Computed values

r²SCAN gives Ga₂Lu in P6/mmm a theoretical density of 8.86 g/cm³, an E_hull (compound itself excluded from the hull) of -27 meV per atom, a cohesion energy of 3.97 eV atom⁻¹ and a density of states at the Fermi level of 0.33 per eV per atom.
r2SCAN+rVV10 gives ReBa₃N₃ in P6₃/m a theoretical density of 6.49 g/cm³, an E_hull (compound itself excluded from the hull) of 6 meV per atom, a cohesion energy of 5.03 eV atom⁻¹ and a density of states at the Fermi level of 0.57 per eV per atom.
r2SCAN+rVV10 gives KCsAsP₂ in Fmmm a theoretical density of 3.11 g/cm³, an E_hull (compound itself excluded from the hull) of 26 meV per atom and a cohesion energy of 2.93 eV atom⁻¹.
r2SCAN+D4 gives HIO₃ in P2₁2₁2₁ a theoretical density of 4.79 g/cm³ and an E_hull (compound itself excluded from the hull) of 0 meV per atom. When it is measured, the density is 4.64 g/cm³ (α).
r²SCAN gives NiLiSi₂ in Fm-3m a theoretical density of 4.25 g/cm³, a cohesion energy of 3.98 eV atom⁻¹ and a density of states at the Fermi level of 0.385 per eV per atom.
r²SCAN predicts that ZrLi₂N₂ in P-3m1 has a theoretical density of 4.37 g/cm³ and a cohesion energy of 4.99 eV atom⁻¹.
r²SCAN gives SnSbTe in P-3m1 a theoretical density of 6.53 g/cm³, a cohesion energy of 2.77 eV atom⁻¹ and a density of states at the Fermi level of 0.059 per eV per atom.
r²SCAN predicts that Sc₂O₃HF in Pm has a theoretical density of 3.47 g/cm³, an E_hull (compound itself excluded from the hull) of 47 meV per atom and a cohesion energy of 6.14 eV atom⁻¹.
r2SCAN+D3 gives PtLu₂H₂Se in R3m a theoretical density of 11.20 g/cm³, an E_hull (compound itself excluded from the hull) of 217 meV per atom and a density of states at the Fermi level of 0.12 per eV per atom.
r2SCAN+rVV10 predicts that TiBr2Cl4 in P1 has a theoretical density of 2.67 g/cm³, an E_hull (compound itself excluded from the hull) of 32 meV per atom and a cohesion energy of 3.19 eV atom⁻¹.
r²SCAN predicts that Al₂IrLi in Fm-3m has a theoretical density of 7.78 g/cm³, a cohesion energy of 4.75 eV atom⁻¹ and a density of states at the Fermi level of 0.37 per eV per atom.
r²SCAN predicts that Hf3TiBN3 in Pm-3m has a theoretical density of 11.29 g/cm³, a cohesion energy of 7.14 eV atom⁻¹ and a density of states at the Fermi level of 0.35 per eV per atom.
r²SCAN gives NaSbN2 in R-3m a theoretical density of 5.75 g/cm³, an E_hull (compound itself excluded from the hull) of 247 meV per atom and a cohesion energy of 3.29 eV atom⁻¹.
r²SCAN predicts that Zn₂CaAs₂ in P-3m1 has a theoretical density of 5.12 g/cm³, an E_hull (compound itself excluded from the hull) of -95 meV per atom and a cohesion energy of 2.96 eV atom⁻¹. Measurements on Zn2CaAs2 (P-3m1) find a density of 5.06 g/cm³ (CaAl2Si2 type, X-ray density, X-ray diffraction).
r²SCAN predicts that CsWO3F in Cm has a theoretical density of 6.34 g/cm³ and a cohesion energy of 5.61 eV atom⁻¹.
r2SCAN+rVV10 gives HgAg₂I₄ in P-42m a theoretical density of 5.98 g/cm³, an E_hull (compound itself excluded from the hull) of 9 meV per atom and a cohesion energy of 2.13 eV atom⁻¹. In the lab, HgAg2I4 (α (tetragonal)) shows a density of 6.02 g/cm³.
r²SCAN predicts that BiLiS₂ in I4₁/amd has a theoretical density of 5.38 g/cm³, an E_hull (compound itself excluded from the hull) of 12 meV per atom and a cohesion energy of 3.28 eV atom⁻¹.
r2SCAN+rVV10 gives YNaTe₂ in R-3m a theoretical density of 4.89 g/cm³, an E_hull (compound itself excluded from the hull) of -110 meV per atom and a cohesion energy of 4.20 eV atom⁻¹.
r²SCAN predicts that InBr in Cmcm has a theoretical density of 4.97 g/cm³, an E_hull (compound itself excluded from the hull) of -25 meV per atom and a cohesion energy of 2.63 eV atom⁻¹. As measured, InBr (Cmcm) has a density of 4.96 g/cm³ (orthorhombic).
r2SCAN+rVV10 gives Hg₃SO₄ in C2 a theoretical density of 8.22 g/cm³ and a cohesion energy of 2.99 eV atom⁻¹.
r²SCAN predicts that HfGa₅Sm₃O₁₄ in P1 has a theoretical density of 7.01 g/cm³ and an E_hull (compound itself excluded from the hull) of 157 meV per atom.
r²SCAN predicts that Sn(SeO3)2 in P-3 has a theoretical density of 4.49 g/cm³, an E_hull (compound itself excluded from the hull) of 50 meV per atom and a cohesion energy of 3.91 eV atom⁻¹. Measurements on Sn(SeO3)2 (α, cubic, Pa-3) find a density of 4.534 g/cm³ (single crystal, calculated from X-ray cell).
r²SCAN gives Cu7Al2Sn in Amm2 a theoretical density of 7.85 g/cm³, an E_hull (compound itself excluded from the hull) of 52 meV per atom, a cohesion energy of 3.88 eV atom⁻¹ and a density of states at the Fermi level of 0.27 per eV per atom.
r²SCAN gives InTlS₂ in I-42d a theoretical density of 5.57 g/cm³, an E_hull (compound itself excluded from the hull) of 43 meV per atom and a cohesion energy of 3.25 eV atom⁻¹.